Computed values

| Compound | Space group | System | observed | Theory | Remark | Result |
|---|---|---|---|---|---|---|
| ZnInGaTe2Se2 | No. 5 | - | - | PBEsol+U+D3(BJ)-ATM | doubtful | mean electronic dielectric constant ε∞ 10.23; static refractive index n(0) averaged over directions 3.199 |
| Sr3W2O9 | No. 166 | - | - | SOGGA11 | - | mean electronic dielectric constant ε∞ 4.514; static refractive index n(0) averaged over directions 2.125; double refraction (ne − no) -0.119 |
| AlP | No. 136 | +3% equibiaxial strain in (100) | unstrained AlP (F-43m): electronic permittivity = 7.56; unstrained AlP (zincblende, F-43m): refractive index = 3 (at 500 nm) | DFT (LDA) | doubtful | mean electronic dielectric constant ε∞ 8.360; static refractive index n(0) averaged over directions 2.891 |
| Al2HfO5 | Cmcm | - | - | AK13 | - | mean electronic dielectric constant ε∞ 3.175; static refractive index n(0) averaged over directions 1.782 |
| Cs2SiAs2 | No. 72 | - | - | DFT-r2SCAN | - | mean electronic dielectric constant ε∞ 5.499; static refractive index n(0) averaged over directions 2.345 |
| RbMg4SbBi2 | No. 123 | constrained to the CsMg4SbBi2 lattice | - | DFT-r2SCAN | doubtful: two programs disagree under PBEsol | mean electronic dielectric constant ε∞ 8.505; static refractive index n(0) averaged over directions 2.916 |
| rock-salt PbTe | - | +0.75% [110] uniaxial strain | unstrained PbTe (Fm-3m): refractive index = 5.73 (long-wavelength limit, n infinity); unstrained PbTe (rock-salt, Fm-3m): electronic permittivity = 32.6 | N12 | doubtful | mean electronic dielectric constant ε∞ 27.41; static refractive index n(0) averaged over directions 5.235 |
| NaBaHgSb | No. 216 | - | - | DFT-PBEsol | doubtful | mean electronic dielectric constant ε∞ 21.36; static refractive index n(0) averaged over directions 4.621 |
| Sc4N2O3 | No. 12 | - | - | DFT-r2SCAN | - | mean electronic dielectric constant ε∞ 5.400; static refractive index n(0) averaged over directions 2.324 |
| Mg2ScNbO6 | No. 12 | - | - | r2SCAN+D3(BJ) | - | mean electronic dielectric constant ε∞ 4.466; static refractive index n(0) averaged over directions 2.113 |
| ordered Mg0.75Cd0.25Te | No. 215 | - | - | DFT (LDA) | - | mean electronic dielectric constant ε∞ 6.278; static refractive index n(0) averaged over directions 2.506; double refraction (ne − no) 0.000 |
| ordered Mg0.5Zn0.5BeSe0.5S1.5 | No. 8 | - | - | DFT-PBEsol | - | mean electronic dielectric constant ε∞ 5.490; static refractive index n(0) averaged over directions 2.343 |